First-principles data

* water-solvated [MoO2(C2H5O2)(OH)(H2O)] complex, distorted octahedral, singlet, ligand bound by 1 alcohol O and 1 alcohol OH, protonated at coordinated alcohol O; ligand, in any protonation state: ethylene glycol: ωB97M-V/SMD//B3LYP-D4 with no outer waters Wiberg bond order from Mo to the ligand's alcohol O 0.74, Wiberg bond order from Mo to the ligand's alcohol OH 0.18, Wiberg bond order from Mo to oxo 1.70, Wiberg bond order from Mo to hydroxide 0.73, Wiberg bond order from Mo to water 0.15